According to hybrid DFT (HSE06), Cs2Tl3IBr4 [Cm] has a mean atomic volume of 45.0 Å³ per atom.